Simulation summary

β-K3AlF6 [I4/m] by r2SCAN shifted to the HSE06 gap -> n_⊥c (λ = 589 nm) 1.39, index of refraction along c at a wavelength of 589 nm 1.40 [observed: K3AlF6 (I41/a): refractive index = 1.377 (at 589 nm)]
YAlO3 (yttrium monoaluminate) [R-3c] by r2SCAN shifted to the HSE06 gap -> n_⊥c (λ = 589 nm) 1.96, index of refraction along c at a wavelength of 589 nm 1.91 [observed: YAlO3 (Pnma): refractive index = 1.95 (298 K, Ce-activated), refractive index = 1.95]
Na5LiNi2(CO3)2(PO4)2 [Pm] by r2SCAN+U shifted to the HSE06 gap -> n_b(589 nm) 1.56, refractive index n at 13° from [100] (λ = 589 nm) 1.61, principal refractive index at 589 nm (axis inclined 10° to c) 1.65
MgMnAu2O6 (magnesium manganese gold oxide) [C2/c] by r2SCAN+U shifted to the HSE06 gap -> n_b(589 nm) 2.40, principal refractive index at 589 nm (axis inclined 17° to c) 2.76, refractive index n at 25° from [100] (λ = 589 nm) 3.07
C9H12BrN3O4S [P-1] by r2SCAN+rVV10 shifted to the HSE06 gap -> refractive index n at 59° from [100] (λ = 589 nm) 1.58, 589 nm refractive index along an indicatrix axis inclined at 23° to b 1.82, principal refractive index at 589 nm (axis inclined 30° to c) 2.10
Y3SbS6 [Cmc21] by r2SCAN shifted to the HSE06 gap -> refractive index n_a at 589 nm 2.89, n_b(589 nm) 4.11, index of refraction along c at a wavelength of 589 nm 3.45
RbLa(CO3)2 [C2/c] by r2SCAN shifted to the HSE06 gap -> principal refractive index at 589 nm (axis inclined 23° to c) 1.58, n_b(589 nm) 1.69, refractive index n at 45° from [100] (λ = 589 nm) 1.70
BaAgFeF7 [Cc] by r2SCAN+U shifted to the HSE06 gap -> 589 nm index of refraction with vibration direction nearly normal to (001) 1.56, n_b(589 nm) 1.69, refractive index n at 5° from [100] (λ = 589 nm) 1.71
alluaudite-type AgMn3(H2AsO4)(AsO4)2 by r2SCAN+U shifted to the HSE06 gap -> principal refractive index at 589 nm (axis inclined 44° to c) 1.84, refractive index n at 21° from [100] (λ = 589 nm) 1.85, n_b(589 nm) 1.87
Cd3Ga2Cl8 (cadmium gallium chloride) [C2/m] by r2SCAN+rVV10 shifted to the HSE06 gap -> principal refractive index at 589 nm (axis inclined 10° to c) 1.97, n_b(589 nm) 1.98, refractive index (589 nm, nearly ⊥ bc plane) 1.98
Al2CrCl8 (aluminum chromium chloride) [Pca21] by r2SCAN+U+rVV10 shifted to the HSE06 gap -> refractive index n_a at 589 nm 1.68, n_b(589 nm) 1.70, index of refraction along c at a wavelength of 589 nm 1.67
BaCuPd2F8 [P-1] by r2SCAN shifted to the HSE06 gap -> principal refractive index at 589 nm (axis inclined 37° to c) 1.67, 589 nm refractive index along an indicatrix axis inclined at 38° to b 1.82, refractive index n at 51° from [100] (λ = 589 nm) 1.88
Rb2OsBr4Cl2 [C2/m] by r2SCAN+rVV10 shifted to the HSE06 gap -> n_b(589 nm) 2.12, refractive index n at 26° from [100] (λ = 589 nm) 2.12, principal refractive index at 589 nm (axis inclined 15° to c) 2.33
CaSe2 (calcium selenide) [C2/c] by r2SCAN+rVV10 shifted to the HSE06 gap -> refractive index at 589 nm normal to the ab plane 2.32, n_b(589 nm) 3.28, refractive index n_a at 589 nm 6.03
ZrNAt [Pmmn] by r2SCAN+rVV10 shifted to the HSE06 gap -> refractive index n_a at 589 nm 3.08, n_b(589 nm) 2.58, index of refraction along c at a wavelength of 589 nm 2.63
K2Tl3Cl5 (potassium thallium chloride) [C2/m] by r2SCAN+rVV10 shifted to the HSE06 gap -> n_b(589 nm) 1.92, 589 nm index of refraction with vibration direction nearly normal to (001) 1.99, refractive index n at 5° from [100] (λ = 589 nm) 2.02
TlTa(PO4)2 [C2/m] by r2SCAN shifted to the HSE06 gap -> n_b(589 nm) 1.80, refractive index n at 36° from [100] (λ = 589 nm) 1.81, principal refractive index at 589 nm (axis inclined 39° to c) 1.83
Na2LiIrCl6 (sodium lithium iridium chloride) [R3] by r2SCAN shifted to the HSE06 gap -> n_⊥c (λ = 589 nm) 1.79, index of refraction along c at a wavelength of 589 nm 1.78
LiAtO3 [P63] by r2SCAN shifted to the HSE06 gap + spin-orbit coupling -> n_⊥c (λ = 589 nm) 2.47, index of refraction along c at a wavelength of 589 nm 2.22
Ag2TaV2Se6 (silver tantalum vanadium selenide) [C2/m] by r2SCAN shifted to the HSE06 gap -> 589 nm refractive index along an indicatrix axis inclined at 44° to b 2.84, refractive index n at 44° from [100] (λ = 589 nm) 2.93, principal refractive index at 589 nm (axis inclined 5° to c) 3.39
CaAgCrF6 (calcium silver chromium fluoride) [P-31c] by r2SCAN+U shifted to the HSE06 gap -> n_⊥c (λ = 589 nm) 1.56, index of refraction along c at a wavelength of 589 nm 1.53
Ra2OIF [C2/m] by r2SCAN+rVV10 shifted to the HSE06 gap -> refractive index n at 16° from [100] (λ = 589 nm) 1.86, principal refractive index at 589 nm (axis inclined 46° to c) 1.89, n_b(589 nm) 1.89
C16H32O4 [P-1] by r2SCAN+rVV10 shifted to the HSE06 gap -> refractive index n at 46° from [100] (λ = 589 nm) 1.56, refractive index n at 44° from [100] (λ = 589 nm) 1.58, principal refractive index at 589 nm (axis inclined 42° to c) 1.62
Ba2YAlTe5 (barium yttrium aluminum telluride) [Cmc21] by r2SCAN+rVV10 shifted to the HSE06 gap -> refractive index n_a at 589 nm 3.00, n_b(589 nm) 2.84, index of refraction along c at a wavelength of 589 nm 2.95